Calculated properties

1. SiO2(101) (α-cristobalite, 4.9 single silanols/nm²), band of the symmetric C-H stretch of CH3 bonded to N (2 modes per cell) at the reacting site after the step O-Hf(C5H5)(NMe2)2* → O-HfH(C5H5)(NMe2)* + MeN=CH2 (earlier: HfCp(NMe2)3 binds at O-H and loses NMe2 as HNMe2), cell area 1.6 nm²: DFT-PBEsol (remark: the product may have lower forms) mean length of the bonds involved in the stretch 1.109 Å
2. adsorbate-free Si(100) with tilted dimers in a p(2×2) arrangement, band of the Mo-O stretch of O bonded to Mo and Si (mixed with the skeletal bend at Si bonded to O and three Si; one mode per cell) at the reacting site after the step MoO2Cl2 → MoO2Cl* + Cl*, cell area 1.2 nm²: r2SCAN+rVV10 (remark: the product may have lower forms) mean length of the bonds involved in the stretch 1.912 Å, Cartesian IFC between the bonded atoms in the bond direction 16.9 eV/Å², relative contribution of the named vibration to the band 65 %